Calculated properties

CsK2Sb (space group Fm-3m) by r²SCAN+rVV10 → ⟨V_Bader⟩(Cs) 40.2 Å³, ⟨V_Bader⟩(K) 23.3 Å³, ⟨V_Bader⟩(Sb) 69.3 Å³
BaYInO4 (space group P21/c) by DFT-r2SCAN → per-atom electron population of the occupied In(5p) states 0.8, DOS-weighted average of E − E_VBM over occupied In 5p states -2.83 eV, per-atom electron population of the occupied O(2p) states 5.1, DOS-weighted average of E − E_VBM over occupied O 2p states -1.53 eV
Hf4AgN2 (space group Cmcm) by DFT-r2SCAN → perceptual lightness L* 74, CIE 1976 a* coordinate 1, color parameter b* 1, C* 2
NiZn5 (space group P-62m) by DFT-r2SCAN → mean net atomic charge of Ni from Bader analysis -0.35 e, mean net atomic charge of Zn from Bader analysis 0.07 e
BaCu2S3 (space group Immm) by DFT-r2SCAN → hyperbolic window width 0.69 eV, mean imaginary dielectric constant ε₂ due to interband transitions at wavelengths of 800 to 2500 nm 8.3
BaInAl (space group Pnma) by DFT-r2SCAN → elastic tensor component C44 37.8 GPa, elastic tensor component C55 34.1 GPa, elastic tensor component C66 32.8 GPa
Ba4CuZn2Si20 (space group Ama2) by DFT-r2SCAN → enthalpy of formation -0.27 eV per atom
Tl4CePu3O12 (space group C2/m) by r²SCAN+U → enthalpy of formation -2.35 eV per atom
BaMg2Ir (space group Cmcm) by DFT-r2SCAN → elastic tensor component C11 81.9 GPa, elastic tensor component C12 25.3 GPa, elastic tensor component C13 39.2 GPa, elastic tensor component C22 59.1 GPa, elastic tensor component C23 19.5 GPa, elastic tensor component C33 68.6 GPa
CsK2ZrCl8 (space group P2/m) by r²SCAN+rVV10 → DOS-weighted average of E − E_VBM over occupied Cl 3p states -2.31 eV
Sr6PdAg5 (space group Cmmm) by DFT-r2SCAN → Sr 4d contribution to N(E_F) in states per eV per Sr atom 0.97, Pd 4d contribution to N(E_F) in states per eV per Pd atom 0.10, Ag 4d contribution to N(E_F) in states per eV per Ag atom 0.029
RbCrP2S7 (space group C2) by DFT-r2SCAN → effective mass of electrons 4.60 m_e
Ti2Pt9Sb (space group P4/mmm) by DFT-r2SCAN → density of states at the Fermi energy including spin-orbit interaction 0.60 per eV per atom
Sc6OsO12 (space group R-3) by DFT-r2SCAN → enthalpy of formation -3.27 eV per atom
MnPd14Sb (space group P4/mmm) by DFT-r2SCAN → modulus of the antimony nuclear quadrupole coupling e²Qq/h 42.4 MHz, highest zero-field quadrupole resonance frequency of the Sb nuclei 12.7 MHz
Ir2FeAl (space group P4/mmm) by DFT-r2SCAN → Ir 5d contribution to N(E_F) in states per eV per Ir atom 0.45, Fe 3d contribution to N(E_F) in states per eV per Fe atom 0.46, Al 3p contribution to N(E_F) in states per eV per Al atom 0.023
CeCu2Sn2 (space group P4/nmm) by DFT-r2SCAN → mean net atomic charge of Ce from Bader analysis 1.50 e, mean net atomic charge of Cu from Bader analysis -0.43 e, mean net atomic charge of Sn from Bader analysis -0.32 e
NaRuH2Cl8 (space group C2/m) by r²SCAN+rVV10 → elastic tensor component C11 18.5 GPa, elastic tensor component C12 10.4 GPa, elastic tensor component C13 6.8 GPa, elastic tensor component C22 14.8 GPa, elastic tensor component C23 6.0 GPa, elastic tensor component C33 32.8 GPa
Cs3K3CdCl8 (space group R-3m) by r²SCAN+rVV10 → modulus of the potassium nuclear quadrupole coupling e²Qq/h 2.19 MHz, highest zero-field quadrupole resonance frequency of the K nuclei 1.12 MHz, principal component of the electric field gradient at the cadmium site 0.81 ×10²¹ V/m², electric field gradient asymmetry η at the cadmium nucleus 0.00
UNi2Sn (space group Fm-3m) by DFT-r2SCAN → density of states at the Fermi energy including spin-orbit interaction 1.28 per eV per atom
Sc4SbTe2Se (space group P2/m) by DFT-r2SCAN → perceptual lightness L* 62, CIE 1976 a* coordinate 1, color parameter b* 0.00, C* 1
FrLiF2 (space group C2/c) by DFT-r2SCAN → effective mass of holes at 4° to the c-axis 3.8 m_e, hole effective mass at 4° from the normal to the bc plane 5.3 m_e, hole effective mass along b 28 m_e
Zn3WN4 (space group Pmn2_1) by DFT-r2SCAN → Pugh's ratio B/G 2.43, longitudinal elastic wave velocity (v_l) 5.81 km s⁻¹, shear wave velocity 2.99 km s⁻¹, mean acoustic wave velocity 3.35 km s⁻¹, T_Debye 434 K, κ_L,min 1.2 W m⁻¹ K⁻¹
Cs2SnO12H6 (space group P-3) by r²SCAN+rVV10 shifted to the HSE06 gap → refractive index extrapolated to infinite wavelength 1.66, ion-clamped dielectric constant 2.74, real part of the complex refractive index at 589 nm 1.67, long-wavelength Δn 0.014, birefringence at a wavelength of 589 nm 0.013, Abbe value 53
Na2Ti(PO4)2 (space group P-3) by DFT-r2SCAN → cell volume per atom 13.0 A^3/atom
Ti2WSn (space group P4/mmm) by DFT-r2SCAN → mean net atomic charge of Ti from Bader analysis 1.13 e, mean net atomic charge of W from Bader analysis -1.21 e, mean net atomic charge of Sn from Bader analysis -1.06 e
ReTeSCl4 (space group I-4) by r²SCAN+rVV10 → effective mass of conduction electrons within the a–b plane 15 m_e, effective mass of electrons along the crystallographic c axis 12 m_e
Ag2HgGeF8 (space group P2/m) by r²SCAN shifted to the HSE06 gap → direct absorption onset at α = 1 μm⁻¹ 3.28 eV, theoretical absorption onset relative to the band gap 0.40 eV, direct absorption onset at α = 10 μm⁻¹ 5.02 eV, absorption coefficient at 589 nm from direct transitions 0.00 per μm, ideal solar conversion efficiency of a 0.5 micron thick PV cell without phonon-assisted absorption 2.6 %
BaMg2AgGa (space group I4mm) by DFT-r2SCAN → ⟨V_Bader⟩(Ba) 29.5 Å³, ⟨V_Bader⟩(Mg) 10.0 Å³, ⟨V_Bader⟩(Ag) 40.1 Å³, ⟨V_Bader⟩(Ga) 41.8 Å³
Pd4Cu2Ag (space group R-3m) by DFT-r2SCAN → mean imaginary dielectric constant ε₂ due to interband transitions at wavelengths of 800 to 2500 nm 30
MnGaAl (space group P42/mmc) by DFT-r2SCAN → cell volume per atom 16.3 A^3/atom
CeHgV2O8 (space group I-4m2) by DFT-r2SCAN → NN V–O separation 1.71 Å, NN Ce–O separation 2.28 Å, NN Hg–O separation 2.34 Å